Relaxed structures from a DFT study of Zr at the Σ19 (331)[1-10] symmetric tilt grain boundary in fcc Cu

They can include metastable forms and reference structures, such as a clean host or a free molecule. Learned potentials proposed many of the starting structures, and made any amorphous part.

A periodic cell (Cu223Zr), relaxed in r2SCAN with the first 40 atoms held:
224
Lattice="10.1135 0 0 5.0567 11.0209 0 0 0 23.4153" pbc="T T T"
Cu 6.321 10.588 0.041
Cu 8.849 10.588 0.041
Cu 11.377 10.588 0.041
Cu 13.906 10.588 0.041
Cu 3.793 7.366 0.924
Cu 6.321 7.366 0.924
Cu 8.849 7.366 0.924
Cu 11.377 7.366 0.924
Cu 2.528 1.456 1.102
Cu 5.057 1.456 1.102
Cu 7.585 1.456 1.102
Cu 10.113 1.456 1.102
Cu 3.793 3.481 1.735
Cu 6.321 3.481 1.735
Cu 8.849 3.481 1.735
Cu 11.377 3.481 1.735
Cu 5.057 9.271 1.764
Cu 7.585 9.271 1.764
Cu 10.113 9.271 1.764
Cu 12.641 9.271 1.764
Cu 2.528 3.761 21.651
Cu 5.057 3.761 21.651
Cu 7.585 3.761 21.651
Cu 10.113 3.761 21.651
Cu 6.321 8.992 21.681
Cu 8.849 8.992 21.681
Cu 11.377 8.992 21.681
Cu 13.906 8.992 21.681
Cu 5.057 6.966 22.313
Cu 7.585 6.966 22.313
Cu 10.113 6.966 22.313
Cu 12.641 6.966 22.313
Cu 1.264 1.856 22.492
Cu 3.793 1.856 22.492
Cu 6.321 1.856 22.492
Cu 8.849 1.856 22.492
Cu 3.793 5.078 23.374
Cu 6.321 5.078 23.374
Cu 8.849 5.078 23.374
Cu 11.377 5.078 23.374
Cu 5.057 5.626 2.31
Cu 7.584 5.626 2.31
Cu 10.112 5.627 2.304
Cu 12.642 5.626 2.304
Cu 1.262 0.128 2.708
Cu 3.791 0.13 2.707
Cu 6.319 0.13 2.704
Cu 8.848 0.13 2.707
Cu 3.792 7.691 3.333
Cu 6.318 7.691 3.335
Cu 8.844 7.692 3.333
Cu 11.375 7.693 3.329
Cu 2.529 2.153 3.475
Cu 5.056 2.154 3.476
Cu 7.583 2.154 3.476
Cu 10.11 2.153 3.475
Cu 3.792 4.234 4.113
Cu 6.32 4.238 4.116
Cu 8.847 4.235 4.112
Cu 11.377 4.233 4.098
Cu 5.055 9.69 4.268
Cu 7.583 9.69 4.269
Cu 10.11 9.691 4.263
Cu 12.642 9.691 4.263
Cu 5.056 6.245 4.915
Cu 7.583 6.245 4.914
Cu 10.112 6.24 4.895
Cu 12.641 6.239 4.895
Cu 1.263 0.698 5.122
Cu 3.792 0.691 5.128
Cu 6.319 0.688 5.121
Cu 8.847 0.691 5.128
Cu 2.527 2.739 5.846
Cu 5.058 2.74 5.848
Cu 7.58 2.739 5.848
Cu 10.112 2.739 5.846
Cu 3.794 8.255 5.828
Cu 6.32 8.252 5.837
Cu 8.846 8.255 5.828
Cu 11.377 8.256 5.817
Cu 11.375 4.784 6.533
Cu 3.795 4.789 6.557
Cu 6.319 4.797 6.567
Cu 8.843 4.789 6.556
Cu 5.065 10.276 6.742
Cu 7.575 10.276 6.744
Cu 10.109 10.267 6.747
Cu 12.642 10.268 6.746
Cu 5.055 6.815 7.407
Cu 7.585 6.815 7.406
Cu 10.108 6.803 7.355
Cu 12.645 6.802 7.356
Cu 1.263 1.243 7.587
Cu 3.788 1.243 7.576
Cu 6.319 1.237 7.572
Cu 8.851 1.243 7.575
Cu 2.527 3.323 8.22
Cu 5.056 3.316 8.225
Cu 7.582 3.316 8.225
Cu 10.113 3.322 8.22
Cu 6.32 8.845 8.331
Cu 11.378 8.831 8.294
Cu 8.824 8.859 8.305
Cu 13.931 8.86 8.304
Cu 3.801 5.338 8.986
Cu 6.32 5.339 8.999
Cu 8.84 5.337 8.985
Cu 11.376 5.353 8.951
Cu 5.055 10.878 9.389
Cu 7.585 10.877 9.39
Cu 10.112 10.862 9.37
Cu 12.641 10.863 9.368
Cu 10.06 7.288 9.761
Cu 12.693 7.288 9.761
Cu 5.077 7.273 9.87
Cu 7.561 7.273 9.868
Cu 1.262 1.992 9.974
Cu 3.792 1.97 9.963
Cu 6.319 1.955 9.961
Cu 8.845 1.97 9.962
Cu 2.53 4.013 10.606
Cu 5.064 3.968 10.612
Cu 7.575 3.968 10.613
Cu 10.107 4.013 10.607
Cu 11.374 9.114 10.734
Cu 8.852 9.125 10.765
Cu 13.897 9.127 10.764
Cu 6.318 9.156 10.769
Cu 3.902 5.949 11.57
Cu 6.319 5.937 11.615
Cu 8.737 5.95 11.568
Cu 6.324 0.363 11.75
Cu 1.267 0.399 11.763
Cu 3.803 0.375 11.753
Cu 8.845 0.376 11.754
Zr 11.377 6.209 11.768
Cu 3.769 3.737 12.669
Cu 6.322 3.709 12.663
Cu 8.874 3.736 12.671
Cu 11.378 3.658 12.657
Cu 5.049 9.504 12.801
Cu 7.591 9.505 12.802
Cu 10.126 9.473 12.807
Cu 12.629 9.474 12.807
Cu 2.543 1.753 13.449
Cu 5.057 1.77 13.426
Cu 7.586 1.77 13.427
Cu 10.102 1.753 13.45
Cu 3.753 7.471 13.45
Cu 6.32 7.501 13.439
Cu 8.888 7.472 13.448
Cu 11.378 7.604 13.819
Cu 5.059 5.394 14.066
Cu 7.584 5.395 14.066
Cu 2.527 5.368 14.174
Cu 10.116 5.368 14.174
Cu 6.322 10.89 14.389
Cu 8.854 10.888 14.385
Cu 11.379 10.887 14.389
Cu 13.903 10.889 14.385
Cu 3.802 3.298 15.065
Cu 6.322 3.307 15.052
Cu 8.842 3.296 15.066
Cu 11.378 3.295 15.067
Cu 5.066 8.864 15.181
Cu 7.578 8.864 15.181
Cu 10.065 8.926 15.28
Cu 12.692 8.926 15.281
Cu 6.322 6.784 15.836
Cu 3.794 6.794 15.867
Cu 8.85 6.793 15.864
Cu 2.529 1.314 15.976
Cu 5.06 1.31 15.972
Cu 7.583 1.309 15.973
Cu 10.114 1.313 15.977
Cu 11.378 6.779 16.012
Cu 5.055 4.76 16.633
Cu 7.589 4.76 16.631
Cu 2.535 4.736 16.68
Cu 10.108 4.734 16.68
Cu 6.322 10.333 16.845
Cu 11.378 10.344 16.872
Cu 8.829 10.353 16.868
Cu 13.926 10.352 16.868
Cu 1.264 2.733 17.569
Cu 3.797 2.734 17.566
Cu 6.321 2.746 17.552
Cu 8.845 2.733 17.567
Cu 5.058 8.276 17.565
Cu 7.584 8.276 17.564
Cu 10.109 8.289 17.618
Cu 12.646 8.288 17.617
Cu 3.791 6.205 18.287
Cu 6.321 6.207 18.271
Cu 8.851 6.205 18.286
Cu 11.378 6.189 18.344
Cu 2.523 0.749 18.506
Cu 10.118 0.749 18.506
Cu 5.057 0.75 18.501
Cu 7.584 0.75 18.502
Cu 2.53 4.167 19.149
Cu 5.057 4.181 19.128
Cu 7.584 4.181 19.127
Cu 10.112 4.166 19.15
Cu 6.32 9.758 19.301
Cu 8.846 9.765 19.312
Cu 11.377 9.77 19.323
Cu 13.908 9.764 19.312
Cu 5.056 7.669 19.933
Cu 7.584 7.669 19.933
Cu 10.111 7.669 19.955
Cu 12.641 7.669 19.955
Cu 1.264 2.183 20.086
Cu 3.795 2.184 20.081
Cu 6.32 2.191 20.077
Cu 8.846 2.183 20.081
Cu 3.793 5.638 20.702
Cu 6.32 5.64 20.697
Cu 8.847 5.638 20.701
Cu 11.377 5.633 20.724
Cu 2.528 0.119 21.11
Cu 5.056 0.122 21.114
Cu 7.586 0.122 21.114
Cu 10.114 0.119 21.11

A periodic cell (Cu223Zr), relaxed in r2SCAN with the first 40 atoms held:
224
Lattice="10.1135 0 0 5.0567 11.0209 0 0 0 23.4153" pbc="T T T"
Cu 6.321 10.588 0.041
Cu 8.849 10.588 0.041
Cu 11.377 10.588 0.041
Cu 13.906 10.588 0.041
Cu 3.793 7.366 0.924
Cu 6.321 7.366 0.924
Cu 8.849 7.366 0.924
Cu 11.377 7.366 0.924
Cu 2.528 1.456 1.102
Cu 5.057 1.456 1.102
Cu 7.585 1.456 1.102
Cu 10.113 1.456 1.102
Cu 3.793 3.481 1.735
Cu 6.321 3.481 1.735
Cu 8.849 3.481 1.735
Cu 11.377 3.481 1.735
Cu 5.057 9.271 1.764
Cu 7.585 9.271 1.764
Cu 10.113 9.271 1.764
Cu 12.641 9.271 1.764
Cu 2.528 3.761 21.651
Cu 5.057 3.761 21.651
Cu 7.585 3.761 21.651
Cu 10.113 3.761 21.651
Cu 6.321 8.992 21.681
Cu 8.849 8.992 21.681
Cu 11.377 8.992 21.681
Cu 13.906 8.992 21.681
Cu 5.057 6.966 22.313
Cu 7.585 6.966 22.313
Cu 10.113 6.966 22.313
Cu 12.641 6.966 22.313
Cu 1.264 1.856 22.492
Cu 3.793 1.856 22.492
Cu 6.321 1.856 22.492
Cu 8.849 1.856 22.492
Cu 3.793 5.078 23.374
Cu 6.321 5.078 23.374
Cu 8.849 5.078 23.374
Cu 11.377 5.078 23.374
Cu 5.056 5.629 2.306
Cu 7.585 5.628 2.306
Cu 10.112 5.628 2.305
Cu 12.642 5.628 2.305
Cu 1.263 0.13 2.708
Cu 3.79 0.131 2.714
Cu 6.32 0.131 2.713
Cu 8.849 0.131 2.713
Cu 3.789 7.705 3.332
Cu 6.32 7.709 3.327
Cu 8.85 7.706 3.332
Cu 11.377 7.703 3.331
Cu 2.527 2.148 3.49
Cu 5.056 2.147 3.483
Cu 7.584 2.147 3.482
Cu 10.113 2.148 3.49
Cu 3.791 4.234 4.105
Cu 6.321 4.233 4.105
Cu 8.851 4.235 4.105
Cu 11.378 4.233 4.11
Cu 5.056 9.702 4.275
Cu 7.584 9.702 4.275
Cu 10.115 9.701 4.275
Cu 12.639 9.701 4.275
Cu 5.058 6.256 4.886
Cu 7.584 6.257 4.887
Cu 10.114 6.255 4.897
Cu 12.64 6.254 4.896
Cu 1.263 0.685 5.148
Cu 3.792 0.682 5.155
Cu 6.321 0.685 5.152
Cu 8.849 0.682 5.154
Cu 6.321 8.268 5.825
Cu 8.851 8.271 5.829
Cu 11.377 8.273 5.835
Cu 13.905 8.271 5.829
Cu 2.526 2.731 5.868
Cu 5.053 2.736 5.85
Cu 7.587 2.736 5.85
Cu 10.113 2.732 5.868
Cu 3.794 4.804 6.519
Cu 6.32 4.807 6.523
Cu 8.846 4.804 6.519
Cu 11.377 4.788 6.532
Cu 5.058 10.259 6.785
Cu 7.583 10.259 6.787
Cu 10.113 10.265 6.793
Cu 12.64 10.264 6.793
Cu 5.06 6.836 7.369
Cu 7.583 6.835 7.369
Cu 10.118 6.826 7.372
Cu 12.638 6.826 7.372
Cu 1.263 1.243 7.641
Cu 3.783 1.247 7.615
Cu 8.857 1.247 7.614
Cu 6.32 1.251 7.61
Cu 2.536 3.338 8.249
Cu 5.069 3.349 8.202
Cu 7.573 3.349 8.201
Cu 10.107 3.338 8.249
Cu 8.864 8.794 8.346
Cu 13.893 8.793 8.345
Cu 6.322 8.808 8.356
Cu 11.378 8.81 8.364
Cu 3.811 5.379 8.903
Cu 6.321 5.378 8.924
Cu 8.832 5.378 8.903
Cu 11.378 5.373 8.914
Cu 5.029 10.819 9.384
Cu 7.611 10.818 9.382
Cu 10.123 10.878 9.413
Cu 12.63 10.879 9.413
Cu 5.051 7.223 9.893
Cu 7.587 7.223 9.893
Cu 10.108 7.21 9.907
Cu 12.645 7.21 9.908
Cu 6.323 2.05 10.001
Cu 3.888 2.062 9.98
Cu 8.759 2.063 9.978
Zr 1.269 2.008 10.395
Cu 5.065 4.129 10.589
Cu 7.575 4.128 10.588
Cu 2.573 4.268 10.613
Cu 10.069 4.264 10.612
Cu 6.315 9.072 10.798
Cu 8.855 9.103 10.78
Cu 11.371 9.099 10.788
Cu 13.888 9.105 10.779
Cu 3.73 0.385 11.712
Cu 6.318 0.387 11.73
Cu 8.906 0.385 11.713
Cu 3.84 6.043 11.722
Cu 6.321 5.987 11.67
Cu 8.801 6.041 11.718
Cu 11.376 6.067 11.721
Cu 1.262 0.129 12.006
Cu 3.788 3.68 12.609
Cu 6.322 3.672 12.615
Cu 8.855 3.681 12.609
Cu 11.378 3.773 12.641
Cu 5.002 9.395 12.849
Cu 7.633 9.394 12.85
Cu 10.114 9.535 12.812
Cu 12.634 9.535 12.812
Cu 5.046 1.744 13.418
Cu 7.595 1.745 13.418
Cu 2.501 1.769 13.416
Cu 10.137 1.77 13.415
Cu 6.316 7.471 13.525
Cu 11.374 7.546 13.54
Cu 3.743 7.496 13.564
Cu 8.89 7.495 13.561
Cu 2.528 5.382 14.088
Cu 5.051 5.359 14.056
Cu 7.589 5.36 14.056
Cu 10.111 5.382 14.088
Cu 6.319 10.843 14.442
Cu 8.832 10.893 14.393
Cu 11.376 10.9 14.398
Cu 13.92 10.893 14.393
Cu 3.79 3.297 15.031
Cu 6.32 3.294 15.027
Cu 8.85 3.298 15.031
Cu 11.377 3.313 15.044
Cu 5.054 8.854 15.24
Cu 7.586 8.854 15.24
Cu 10.112 8.895 15.228
Cu 12.64 8.895 15.229
Cu 3.794 6.772 15.892
Cu 6.32 6.757 15.874
Cu 8.845 6.773 15.89
Cu 11.376 6.783 15.875
Cu 2.523 1.319 15.972
Cu 5.05 1.316 15.967
Cu 7.59 1.316 15.967
Cu 10.116 1.319 15.971
Cu 2.53 4.743 16.64
Cu 5.056 4.733 16.633
Cu 7.584 4.734 16.633
Cu 10.11 4.744 16.639
Cu 6.319 10.333 16.874
Cu 8.844 10.341 16.86
Cu 11.376 10.346 16.861
Cu 13.909 10.34 16.86
Cu 6.32 2.735 17.55
Cu 1.263 2.741 17.558
Cu 3.791 2.737 17.557
Cu 8.85 2.737 17.557
Cu 5.058 8.271 17.595
Cu 7.582 8.271 17.594
Cu 10.112 8.276 17.585
Cu 12.641 8.276 17.586
Cu 3.793 6.193 18.29
Cu 6.32 6.191 18.285
Cu 8.847 6.193 18.289
Cu 11.377 6.197 18.283
Cu 10.113 0.75 18.503
Cu 2.526 0.75 18.501
Cu 5.053 0.75 18.498
Cu 7.585 0.75 18.499
Cu 2.528 4.173 19.133
Cu 5.057 4.17 19.131
Cu 7.583 4.17 19.131
Cu 10.113 4.174 19.132
Cu 6.32 9.762 19.316
Cu 8.848 9.761 19.308
Cu 11.376 9.762 19.308
Cu 13.905 9.76 19.308
Cu 5.055 7.664 19.944
Cu 7.583 7.664 19.944
Cu 10.112 7.666 19.941
Cu 12.64 7.666 19.941
Cu 1.263 2.188 20.079
Cu 3.791 2.186 20.08
Cu 6.32 2.186 20.077
Cu 8.849 2.186 20.08
Cu 3.792 5.635 20.704
Cu 6.32 5.635 20.702
Cu 8.848 5.635 20.703
Cu 11.377 5.637 20.701
Cu 2.528 0.121 21.108
Cu 5.057 0.12 21.106
Cu 7.585 0.12 21.108
Cu 10.113 0.121 21.109

A periodic cell (Cu223Zr), relaxed in r2SCAN with the first 40 atoms held:
224
Lattice="10.1135 0 0 5.0567 11.0209 0 0 0 23.4153" pbc="T T T"
Cu 6.321 10.588 0.041
Cu 8.849 10.588 0.041
Cu 11.377 10.588 0.041
Cu 13.906 10.588 0.041
Cu 3.793 7.366 0.924
Cu 6.321 7.366 0.924
Cu 8.849 7.366 0.924
Cu 11.377 7.366 0.924
Cu 2.528 1.456 1.102
Cu 5.057 1.456 1.102
Cu 7.585 1.456 1.102
Cu 10.113 1.456 1.102
Cu 3.793 3.481 1.735
Cu 6.321 3.481 1.735
Cu 8.849 3.481 1.735
Cu 11.377 3.481 1.735
Cu 5.057 9.271 1.764
Cu 7.585 9.271 1.764
Cu 10.113 9.271 1.764
Cu 12.641 9.271 1.764
Cu 2.528 3.761 21.651
Cu 5.057 3.761 21.651
Cu 7.585 3.761 21.651
Cu 10.113 3.761 21.651
Cu 6.321 8.992 21.681
Cu 8.849 8.992 21.681
Cu 11.377 8.992 21.681
Cu 13.906 8.992 21.681
Cu 5.057 6.966 22.313
Cu 7.585 6.966 22.313
Cu 10.113 6.966 22.313
Cu 12.641 6.966 22.313
Cu 1.264 1.856 22.492
Cu 3.793 1.856 22.492
Cu 6.321 1.856 22.492
Cu 8.849 1.856 22.492
Cu 3.793 5.078 23.374
Cu 6.321 5.078 23.374
Cu 8.849 5.078 23.374
Cu 11.377 5.078 23.374
Cu 5.056 5.626 2.308
Cu 7.583 5.626 2.306
Cu 10.112 5.628 2.298
Cu 12.642 5.626 2.307
Cu 1.262 0.122 2.719
Cu 3.79 0.124 2.711
Cu 6.32 0.123 2.713
Cu 8.849 0.122 2.719
Cu 3.794 7.698 3.336
Cu 6.315 7.699 3.336
Cu 8.844 7.691 3.331
Cu 11.378 7.69 3.331
Cu 2.526 2.14 3.479
Cu 5.055 2.143 3.478
Cu 7.584 2.139 3.479
Cu 10.112 2.137 3.486
Cu 3.791 4.227 4.105
Cu 6.318 4.226 4.106
Cu 8.851 4.227 4.098
Cu 11.372 4.227 4.098
Cu 5.054 9.688 4.288
Cu 7.582 9.683 4.287
Cu 10.111 9.674 4.256
Cu 12.639 9.683 4.287
Cu 5.055 6.245 4.909
Cu 7.577 6.236 4.894
Cu 10.111 6.234 4.888
Cu 12.646 6.236 4.895
Cu 3.787 0.667 5.134
Cu 6.322 0.666 5.135
Cu 1.266 0.667 5.16
Cu 8.842 0.666 5.161
Cu 2.514 2.736 5.836
Cu 5.053 2.716 5.841
Cu 7.594 2.736 5.836
Cu 8.841 8.233 5.829
Cu 11.381 8.233 5.83
Cu 10.111 2.717 5.856
Cu 3.791 8.255 5.851
Cu 6.318 8.254 5.851
Cu 3.801 4.763 6.537
Cu 6.306 4.764 6.536
Cu 8.846 4.779 6.526
Cu 11.375 4.779 6.526
Cu 10.11 10.214 6.741
Cu 5.053 10.245 6.801
Cu 7.593 10.243 6.824
Cu 12.627 10.243 6.826
Cu 5.054 6.806 7.401
Cu 7.558 6.771 7.367
Cu 10.111 6.786 7.365
Cu 12.664 6.772 7.369
Cu 1.251 1.232 7.615
Cu 8.855 1.232 7.616
Cu 3.761 1.264 7.556
Cu 6.347 1.265 7.556
Cu 2.515 3.32 8.22
Cu 5.054 3.283 8.24
Cu 7.593 3.32 8.22
Cu 10.111 3.323 8.22
Cu 8.8 8.706 8.352
Cu 11.42 8.706 8.353
Cu 6.305 8.793 8.383
Cu 13.917 8.794 8.385
Cu 3.801 5.318 8.939
Cu 6.307 5.318 8.939
Cu 8.845 5.343 8.929
Cu 11.376 5.343 8.929
Zr 10.11 10.787 9.445
Cu 5.053 10.864 9.435
Cu 7.491 10.867 9.467
Cu 12.729 10.865 9.473
Cu 5.053 7.186 9.914
Cu 7.547 7.169 9.892
Cu 10.109 7.193 9.883
Cu 12.671 7.168 9.893
Cu 1.243 2.046 10.01
Cu 8.862 2.047 10.011
Cu 3.739 2.069 10.038
Cu 6.368 2.07 10.039
Cu 2.506 4.122 10.609
Cu 5.053 4.083 10.617
Cu 7.601 4.123 10.61
Cu 10.11 4.106 10.602
Cu 6.3 9.066 10.835
Cu 13.915 9.063 10.837
Cu 8.788 8.94 10.915
Cu 11.427 8.937 10.916
Cu 3.789 5.967 11.694
Cu 6.315 5.966 11.694
Cu 8.848 5.995 11.688
Cu 11.369 5.996 11.687
Cu 1.251 0.413 11.76
Cu 3.752 0.42 11.802
Cu 6.361 0.419 11.802
Cu 8.863 0.412 11.761
Cu 3.784 3.673 12.633
Cu 6.332 3.672 12.633
Cu 8.854 3.684 12.632
Cu 11.375 3.685 12.632
Cu 5.055 9.575 12.846
Cu 10.111 9.602 12.821
Cu 7.559 9.586 12.857
Cu 12.663 9.586 12.857
Cu 2.513 1.775 13.492
Cu 5.057 1.766 13.473
Cu 7.6 1.774 13.492
Cu 10.114 1.769 13.468
Cu 3.789 7.553 13.465
Cu 6.321 7.553 13.465
Cu 8.847 7.569 13.469
Cu 11.378 7.569 13.468
Cu 2.525 5.405 14.039
Cu 5.056 5.399 14.028
Cu 7.587 5.405 14.039
Cu 10.113 5.412 14.03
Cu 6.316 10.918 14.45
Cu 8.846 10.914 14.449
Cu 11.38 10.914 14.449
Cu 13.911 10.917 14.45
Cu 3.793 3.332 15.05
Cu 6.32 3.331 15.05
Cu 8.854 3.338 15.053
Cu 11.373 3.339 15.053
Cu 5.058 8.88 15.215
Cu 7.586 8.884 15.217
Cu 10.114 8.889 15.206
Cu 12.642 8.884 15.217
Cu 3.793 6.786 15.836
Cu 6.321 6.786 15.836
Cu 8.85 6.79 15.838
Cu 11.376 6.79 15.837
Cu 2.527 1.345 16.008
Cu 5.056 1.342 16.005
Cu 7.585 1.344 16.008
Cu 10.112 1.347 16.006
Cu 2.529 4.769 16.631
Cu 5.056 4.77 16.632
Cu 7.585 4.77 16.633
Cu 10.113 4.775 16.636
Cu 6.32 10.345 16.87
Cu 8.849 10.344 16.873
Cu 11.377 10.343 16.873
Cu 13.905 10.344 16.87
Cu 3.792 2.768 17.57
Cu 6.319 2.768 17.57
Cu 8.848 2.769 17.57
Cu 11.377 2.769 17.57
Cu 5.056 8.276 17.576
Cu 7.585 8.275 17.573
Cu 10.112 8.278 17.572
Cu 12.641 8.276 17.573
Cu 3.792 6.211 18.275
Cu 6.32 6.21 18.274
Cu 8.847 6.212 18.276
Cu 11.378 6.212 18.275
Cu 2.527 0.761 18.507
Cu 5.056 0.761 18.508
Cu 7.584 0.761 18.508
Cu 10.112 0.76 18.508
Cu 2.527 4.195 19.136
Cu 5.056 4.194 19.137
Cu 7.584 4.194 19.136
Cu 10.113 4.194 19.135
Cu 6.32 9.764 19.307
Cu 8.848 9.764 19.309
Cu 11.376 9.765 19.309
Cu 13.905 9.764 19.307
Cu 5.056 7.67 19.938
Cu 7.584 7.671 19.936
Cu 10.112 7.67 19.935
Cu 12.64 7.672 19.936
Cu 1.264 2.199 20.081
Cu 3.792 2.198 20.081
Cu 6.321 2.199 20.081
Cu 8.848 2.199 20.08
Cu 3.791 5.643 20.703
Cu 6.321 5.643 20.703
Cu 8.849 5.643 20.702
Cu 11.376 5.644 20.702
Cu 2.528 0.124 21.107
Cu 5.057 0.123 21.108
Cu 7.585 0.123 21.106
Cu 10.113 0.123 21.109

A periodic cell (Cu224Zr), relaxed in r2SCAN with the first 40 atoms held:
225
Lattice="10.1135 0 0 5.0567 11.0209 0 0 0 23.4153" pbc="T T T"
Cu 6.321 10.588 0.041
Cu 8.849 10.588 0.041
Cu 11.377 10.588 0.041
Cu 13.906 10.588 0.041
Cu 3.793 7.366 0.924
Cu 6.321 7.366 0.924
Cu 8.849 7.366 0.924
Cu 11.377 7.366 0.924
Cu 2.528 1.456 1.102
Cu 5.057 1.456 1.102
Cu 7.585 1.456 1.102
Cu 10.113 1.456 1.102
Cu 3.793 3.481 1.735
Cu 6.321 3.481 1.735
Cu 8.849 3.481 1.735
Cu 11.377 3.481 1.735
Cu 5.057 9.271 1.764
Cu 7.585 9.271 1.764
Cu 10.113 9.271 1.764
Cu 12.641 9.271 1.764
Cu 2.528 3.761 21.651
Cu 5.057 3.761 21.651
Cu 7.585 3.761 21.651
Cu 10.113 3.761 21.651
Cu 6.321 8.992 21.681
Cu 8.849 8.992 21.681
Cu 11.377 8.992 21.681
Cu 13.906 8.992 21.681
Cu 5.057 6.966 22.313
Cu 7.585 6.966 22.313
Cu 10.113 6.966 22.313
Cu 12.641 6.966 22.313
Cu 1.264 1.856 22.492
Cu 3.793 1.856 22.492
Cu 6.321 1.856 22.492
Cu 8.849 1.856 22.492
Cu 3.793 5.078 23.374
Cu 6.321 5.078 23.374
Cu 8.849 5.078 23.374
Cu 11.377 5.078 23.374
Cu 5.056 5.633 2.292
Cu 7.584 5.633 2.289
Cu 10.111 5.636 2.289
Cu 12.64 5.636 2.291
Cu 1.262 0.131 2.685
Cu 3.792 0.13 2.682
Cu 6.32 0.135 2.701
Cu 8.846 0.134 2.697
Cu 3.784 7.695 3.331
Cu 6.318 7.696 3.321
Cu 8.849 7.696 3.322
Cu 11.373 7.695 3.333
Cu 2.525 2.181 3.445
Cu 5.055 2.182 3.451
Cu 7.581 2.181 3.459
Cu 10.109 2.181 3.451
Cu 3.788 4.289 4.088
Cu 6.318 4.281 4.089
Cu 8.845 4.282 4.087
Cu 11.374 4.29 4.086
Cu 5.048 9.688 4.242
Cu 7.581 9.693 4.247
Cu 10.114 9.693 4.252
Cu 12.637 9.694 4.269
Cu 5.054 6.281 4.907
Cu 7.583 6.271 4.897
Cu 10.107 6.272 4.917
Cu 12.635 6.277 4.923
Cu 3.791 0.725 5.046
Cu 1.259 0.726 5.053
Cu 6.319 0.739 5.09
Cu 8.842 0.733 5.078
Cu 2.522 2.846 5.772
Cu 5.054 2.841 5.785
Cu 7.58 2.835 5.805
Cu 10.107 2.84 5.784
Cu 3.788 8.253 5.849
Cu 6.314 8.256 5.818
Cu 8.847 8.254 5.815
Cu 11.372 8.253 5.851
Cu 3.797 4.895 6.56
Cu 6.317 4.881 6.55
Cu 8.838 4.868 6.562
Cu 11.368 4.883 6.572
Cu 5.039 10.291 6.656
Cu 7.581 10.305 6.675
Cu 10.12 10.295 6.672
Cu 12.633 10.293 6.714
Cu 1.259 1.365 7.385
Cu 3.788 1.36 7.372
Cu 8.833 1.372 7.44
Cu 7.579 6.837 7.41
Cu 6.315 1.38 7.472
Cu 10.103 6.849 7.467
Cu 5.057 6.855 7.473
Cu 12.635 6.854 7.477
Cu 2.539 3.473 8.15
Cu 7.562 3.439 8.208
Cu 10.085 3.441 8.173
Cu 5.08 3.475 8.171
Cu 8.847 8.855 8.248
Cu 11.372 8.828 8.341
Cu 13.901 8.835 8.335
Cu 6.312 8.865 8.254
Cu 5.036 10.962 9.039
Cu 6.307 5.444 9.078
Cu 8.854 5.425 9.069
Cu 3.783 5.477 9.1
Cu 11.367 5.456 9.097
Cu 10.126 10.934 9.05
Cu 12.633 10.936 9.116
Cu 7.58 11.011 9.118
Cu 1.23 2.035 9.703
Cu 3.89 2.022 9.657
Cu 7.583 7.377 9.827
Cu 6.303 1.973 9.936
Cu 8.774 1.979 9.859
Cu 5.046 7.418 10.067
Cu 10.1 7.391 10.06
Cu 12.621 7.412 10.099
Cu 10.092 3.942 10.625
Cu 2.527 3.96 10.597
Cu 5.046 3.986 10.633
Cu 7.571 3.989 10.635
Cu 6.295 9.506 10.573
Cu 8.855 9.474 10.566
Cu 11.34 9.464 10.714
Cu 13.904 9.502 10.697
Cu 4.868 0.481 11.482
Cu 7.4 0.496 11.559
Cu 2.691 1.674 11.557
Cu 11.348 5.837 11.679
Cu 3.76 5.879 11.669
Cu 6.304 5.925 11.668
Cu 8.824 5.907 11.667
Zr 10.194 0.706 11.752
Cu 7.566 8.116 12.047
Cu 7.62 10.479 12.445
Cu 11.383 3.526 12.685
Cu 3.785 3.618 12.712
Cu 6.317 3.623 12.68
Cu 8.86 3.595 12.683
Cu 5.233 9.208 12.744
Cu 12.696 9.355 12.748
Cu 9.98 9.333 12.758
Cu 5.043 1.721 13.549
Cu 3.79 7.378 13.524
Cu 11.406 7.411 13.479
Cu 7.61 1.752 13.583
Cu 6.257 7.247 13.721
Cu 8.961 7.285 13.676
Cu 2.482 1.706 13.819
Cu 10.083 1.879 13.941
Cu 10.152 5.23 14.114
Cu 2.524 5.294 14.09
Cu 7.592 5.252 14.147
Cu 5.024 5.236 14.154
Cu 11.386 10.789 14.284
Cu 13.931 10.783 14.312
Cu 6.269 10.782 14.457
Cu 8.881 10.791 14.468
Cu 6.307 3.262 15.127
Cu 7.594 8.793 15.138
Cu 3.801 3.273 15.169
Cu 8.794 3.347 15.217
Cu 11.417 3.346 15.236
Cu 5.043 8.792 15.219
Cu 10.14 8.804 15.203
Cu 12.643 8.807 15.179
Cu 3.796 6.724 15.892
Cu 11.372 6.714 15.863
Cu 5.074 1.242 16.005
Cu 7.6 1.227 15.99
Cu 6.32 6.727 16.002
Cu 8.847 6.714 15.967
Cu 2.53 1.216 16.135
Cu 10.117 1.212 16.167
Cu 5.061 4.716 16.722
Cu 7.557 4.729 16.748
Cu 10.111 4.733 16.746
Cu 2.553 4.75 16.732
Cu 11.386 10.275 16.825
Cu 6.331 10.229 16.891
Cu 8.859 10.248 16.876
Cu 13.899 10.252 16.854
Cu 1.27 2.709 17.648
Cu 3.803 2.697 17.616
Cu 6.328 2.685 17.591
Cu 8.842 2.699 17.628
Cu 5.048 8.233 17.61
Cu 7.595 8.231 17.593
Cu 10.127 8.229 17.589
Cu 12.638 8.225 17.567
Cu 3.802 6.187 18.327
Cu 11.38 6.187 18.318
Cu 6.319 6.182 18.367
Cu 8.847 6.179 18.354
Cu 5.06 0.697 18.502
Cu 7.589 0.696 18.501
Cu 2.53 0.687 18.558
Cu 10.117 0.681 18.564
Cu 5.064 4.149 19.168
Cu 7.581 4.149 19.18
Cu 2.536 4.163 19.172
Cu 10.111 4.16 19.183
Cu 6.324 9.716 19.33
Cu 8.855 9.724 19.318
Cu 11.38 9.728 19.297
Cu 13.901 9.721 19.315
Cu 12.641 7.655 19.946
Cu 5.054 7.654 19.965
Cu 7.587 7.656 19.961
Cu 10.117 7.656 19.956
Cu 6.322 2.15 20.085
Cu 1.267 2.166 20.103
Cu 3.799 2.159 20.093
Cu 8.847 2.157 20.095
Cu 3.794 5.632 20.723
Cu 6.321 5.628 20.738
Cu 8.848 5.631 20.735
Cu 11.379 5.635 20.721
Cu 2.529 0.107 21.125
Cu 5.057 0.108 21.108
Cu 7.585 0.106 21.109
Cu 10.113 0.107 21.125
